Calculated properties

| Compound | Symmetry | Functional | Remark | Result |
|---|---|---|---|---|
| monoclinic AgCd₃Cl₈ | C2/m | HSE | or more, without spin-orbit coupling | smallest HSE06 direct gap between the first and second conduction bands near the band edge 3 eV |
| orthorhombic BiInO₄ | Cmmm | HSE | or more | smallest HSE06 direct gap between the first and second conduction bands near the band edge 3 eV; min[E_CB2(k) − E_CB1(k)] for k near the CBM (HSE06, up to 5 eV) 5.00 eV |